Within PET-OMat-S (machine-learned potential), In2N5Sc3 (#12) is found to have a ΔH_f of -1.04 eV/atom.
Within PET-OMat-S (machine-learned potential), Co3Al2Fe (P-3m1) is found to have a ΔH_f of -0.43 eV/atom.
Within SevenNet-l3i5 (machine-learned potential), K2NaS4Sb (#121) is found to have a ΔH_f of -0.87 eV/atom.
Within r2SCAN+D4, Bi2In2As3Br3 (Cm) (remark: doubtful: it includes the strain energy of another functional's geometry) is found to have a ΔH_f of -0.45 eV/atom.